Simulation summary

Formula; Space group; Functional; G-modulus [GPa]; Young modulus [GPa]
Ga2NiCo6Fe3; #164; DFT (r2SCAN); 100; 257